{"formula": "aqueous [MoO2(C4H4O5)(OH)(H2O)]⁻", "case": "distorted octahedral, singlet, ligand bound by 1 alcohol O and 1 carboxyl O, protonated at carboxyl O; ligand, in any protonation state: L-malate", "xc": "ωB97M-V/SMD//B3LYP-D4 with no outer waters", "Wiberg bond order from Mo to the ligand's alcohol O": 0.69, "Wiberg bond order from Mo to the ligand's carboxyl O": 0.31, "lowest Wiberg bond order from Mo to oxo": 1.64, "highest Wiberg bond order from Mo to oxo": 1.69, "Wiberg bond order from Mo to hydroxide": 0.72, "Wiberg bond order from Mo to water": 0.15}